DFT results

Crystal & Symmetry & Method & Result \\
\hline
Au2KRb & Fm-3m & PBE & K0 13 GPa \\
CrF5In & Immm & PBEsol & electronic density of states near the Fermi level (within about 0.2 eV) 0.156 states/eV per atom; spin polarisation of the electronic states near the Fermi level 99.96 %; largest on-site spin moment 3.468 Bohr magnetons \\